## Hf(NMe2)4 adsorbed on bare zinc-blende ZnS(110), coverage 0.82 per nm², intact
RPBE-D3//r2SCAN+rVV10 results
remark: the same calculation in r2SCAN+rVV10 missed its lab check
binding energy to the surface (negative if bound): -1.59 eV

## AsH3 adsorbed on bare Si0.5Ge0.5(100), with buckled dimers (p(2×2)), coverage 0.82 per nm², intact
r2SCAN+rVV10 results
remark: this method missed its lab check; one random arrangement of the alloy; at best metastable, as a reacted form is lower in r2SCAN+rVV10
binding energy to the surface (negative if bound): -0.98 eV

## Si2Cl6 on Si-terminated C54 TiSi2(111) with preadsorbed CH3 (8.8 nm⁻²), 1.36 nm² cell
optB88-vdW//rev-vdW-DF2 results
remark: the same calculation in rev-vdW-DF2 missed its lab check on clean surfaces; the surface itself rearranges; may include a further rebuilding of the surface
ΔE_ads (negative for stable adsorption): -0.61 eV
change in adsorbate binding energy from the clean surface (positive = weakened, negative = strengthened): 0.03 eV

## CO adsorbed on Al/Co-terminated CoAl(110) precovered with 6.6 CO per nm², 0.91 nm² cell
r2SCAN+rVV10//rev-vdW-DF2 results
remark: the same calculation in rev-vdW-DF2 missed its lab check on clean surfaces; the slab's lower magnetic state isn't used
ΔE_ads (negative for stable adsorption): -1.98 eV
change in adsorbate binding energy from the clean surface (positive = weakened, negative = strengthened): 0.55 eV

## CF2 adsorbed on the clean anatase TiO2(001) surface, coverage 0.78 per nm², intact
rev-vdW-DF2//r2SCAN+rVV10 results
remark: not checked against measurements; the real surface's reconstruction is left out; the surface is metastable, as it has a lower form; at best metastable, as a reacted form is lower in r2SCAN+rVV10; a bond of the surface opens
binding energy to the surface (negative if bound): -2.65 eV

## BH3 adsorbed on Rh(111) already carrying 11.9 F adatoms per square nanometre, 1.01 nm² cell
rev-vdW-DF2 results
remark: this method missed its lab check on clean surfaces
ΔE_ads (negative for stable adsorption): -1.10 eV
change in adsorbate binding energy from the clean surface (positive = weakened, negative = strengthened): 1.59 eV

## InMe3 adsorbed on Cu(100), with half a layer of Cl in fourfold hollows (c(2×2)), coverage 0.99 per nm², intact
vdW-DF2 results
remark: not checked against measurements; the slab relaxes otherwise than in r2SCAN+rVV10
binding energy to the surface (negative if bound): -0.61 eV

## NH3 adsorbed on PF3-precovered Mo(110) with 3.6 PF3 per nm², 1.12 nm² cell
r2SCAN+rVV10//rev-vdW-DF2 results
remark: the same calculation in rev-vdW-DF2 missed its lab check on clean surfaces
ΔE_ads (negative for stable adsorption): -1.57 eV
change in adsorbate binding energy from the clean surface (positive = weakened, negative = strengthened): -0.36 eV

## CH3 on Al-terminated γ-TiAl(110) with 8.8 Cl nm⁻² preadsorbed, 1.37 nm² cell
optB88-vdW//rev-vdW-DF2 results
remark: the same calculation in rev-vdW-DF2 missed its lab check on clean surfaces; the surface itself rearranges; the layer has a lower arrangement that the search missed; the search may have missed a lower arrangement of the layer; may include a further rebuilding of the surface; the layer is metastable
ΔE_ads (negative for stable adsorption): -2.48 eV

## NO adsorbed on Ru(0001) precovered with 3.1 Me-amd per nm², 1.59 nm² cell, Me-amd: N,N'-dimethylacetamidinate
rev-vdW-DF2 results
remark: this method missed its lab check on clean surfaces; the layer rearranges into a higher form than its reference, and a lower one may exist
ΔE_ads (negative for stable adsorption): -3.09 eV

## CF2 adsorbed on GaN(10-10), with one F on each top Ga and one H on each top N, coverage 1.01 per nm², intact
r2SCAN+rVV10 in VASP results
remark: not checked against measurements; at best metastable, as a reacted form is lower in r2SCAN+rVV10; a bond of the surface opens
binding energy to the surface (negative if bound): -1.15 eV

## adsorbed CO2 on tetragonal MoSi2(112) (Si termination, 12.1 O/nm² preadsorbed), 1.24 nm² cell
r2SCAN+rVV10//rev-vdW-DF2 results
remark: the same calculation in rev-vdW-DF2 missed its lab check on clean surfaces; the surface itself rearranges; the layer rearranges into a higher form than its reference, and a lower one may exist; the layer has a lower arrangement that the search missed; may include a further rebuilding of the surface
ΔE_ads (negative for stable adsorption): -0.90 eV
change in adsorbate binding energy from the clean surface (positive = weakened, negative = strengthened): 0.02 eV

## Cl/Mo3Si(110) (adatom, Si-terminated surface, preadsorbed F at 17.7 nm⁻²), 1.35 nm² cell
r2SCAN+rVV10//rev-vdW-DF2 results
remark: the same calculation in rev-vdW-DF2 missed its lab check on clean surfaces; the surface itself rearranges; the layer rearranges into a higher form than its reference, and a lower one may exist
ΔE_ads (negative for stable adsorption): -2.33 eV
change in adsorbate binding energy from the clean surface (positive = weakened, negative = strengthened): 1.02 eV

## Ru(CO)4 adsorbed on the Al-terminated RuAl(100) surface precovered with 14.9 Al atoms/nm², 1.07 nm² cell
optB88-vdW//rev-vdW-DF2 results
remark: the same calculation in rev-vdW-DF2 missed its lab check on clean surfaces; the layer is metastable
ΔE_ads (negative for stable adsorption): -3.23 eV

## Al(C2H5)3 on Al/Sc-terminated Al3Sc(111) with 5.2 preadsorbed C2H5 per nm², 1.16 nm² cell
rev-vdW-DF2 results
remark: this method missed its lab check on clean surfaces
ΔE_ads (negative for stable adsorption): -0.67 eV

## AlCl3 adsorbed on Al/Ir-terminated IrAl(110) precovered with 7.8 Cl per nm², 1.02 nm² cell
r2SCAN+rVV10//rev-vdW-DF2 results
remark: the same calculation in rev-vdW-DF2 missed its lab check on clean surfaces; an adsorbed state may be short-lived; it may split as it lands
ΔE_ads (negative for stable adsorption): 0.52 eV
change in adsorbate binding energy from the clean surface (positive = weakened, negative = strengthened): 2.81 eV